First-principles data

BaCaY2F10 (space group I4/mmm) was studied in r2SCAN+rVV10, where its G equals 37 GPa and its Young's modulus equals 98 GPa.
AlGe2MgRb2 (space group Pmma, orthorhombic) was studied in r2SCAN, where its heat of formation equals -0.1 eV per atom.
A (201) slab of Nb4O5 (space group P42/nmc, tetragonal) was studied in r2SCAN, where its E_vac − E_VBM equals 3.9 eV.
Within r2SCAN+rVV10, Be4N2HF (space group I-42m) is found to have a calculated direct band gap of 4.00 eV.
Cu2Ga9Ir4 (space group P31m, trigonal) was studied in r2SCAN, where its calculated VBM–CBM gap equals 0.0 eV.
Ba2K2Ni3O12Te (space group P-3m1, trigonal) was studied in r2SCAN+U, where its G equals 22 GPa and its Young's modulus equals 59 GPa.
Within r2SCAN, Ge(CN2)2 (space group P-4n2) is found to have a calculated VBM–CBM gap of 4.3 eV.
Within r2SCAN, C7Pb3Zr8 (space group P-6m2, hexagonal) is found to have a total magnetic moment per atom of 0.0 μB/atom.